DFT results

Within DFT (r2SCAN), the (21-31) surface of V8Co (space group R-3) is found to have a surface formation energy of 2.79 J/m².
Within DFT (r2SCAN), the (113) surface of CeCr2Si2C (space group P4/mmm, tetragonal) is found to have a surface formation energy of 1.68 J/m².
Within DFT (r2SCAN), the (010) surface of Sr3CaS4 (space group Cmmm, orthorhombic) is found to have a surface formation energy of 0.46 J/m².
The (031) surface of Sc2Ti3Si4 (space group Pnma) was studied in DFT (r2SCAN), where its surface formation energy equals 1.89 J/m².